{"compound": "melt-quenched amorphous InGaZnO4 (quench rate 3 K/ps)", "system": "Zn atom (bonded to 4 O; 2.91 Å from the defect) (the higher in coupling of 2 such) at an O vacancy holding one H (charge -1; as H on metal; the missing O was bonded to 2 In and 1 Zn; nearest metals Zn at 1.4 Å, Ga at 1.5 Å, In at 2.4 Å, Zn at 2.9 Å and Zn at 3.5 Å)", "method": "LAK on r2SCAN geometries", "remark": "such values missed their lab check; a learned potential made the glass; metals trap two of the electrons, and in HSE06 such forms are almost never as stable as charge +1", "quadrupole coupling C_Q of ⁶⁷Zn [MHz]": 28.1}
{"compound": "OH-terminated α-cristobalite SiO2(101), 4.9 single SiOH/nm²", "system": "reaction O-Hf(C5H5)(OH)2* + H2O → O-Hf(OH)3* + CpH (co-reactant's ligand exchange; following O-H* + HfCp(NMe2)3 → O-Hf(C5H5)(NMe2)2* + HNMe2 and then O-Hf(C5H5)(NMe2)2* + H2O → O-Hf(C5H5)(NMe2)(OH)* + HNMe2 and then O-Hf(C5H5)(NMe2)(OH)* + H2O → O-Hf(C5H5)(OH)2* + HNMe2; the grafted Hf is bonded to one O of the surface), 1.63 nm² surface cell", "method": "ωB97M-V//r2SCAN+rVV10", "remark": "not checked against measurements", "adsorption energy before reaction (negative if bound) [eV]": -0.68, "reaction energy (from the separated reactants to the separated products) [eV]": 0.42, "reaction energy (from the separated reactants to the separated products, at the best site found) [eV]": 0.22, "reaction energy (from the separated reactants to the adsorbed products, before desorption) [eV]": -0.06, "desorption energy of the gaseous product [eV]": 0.49}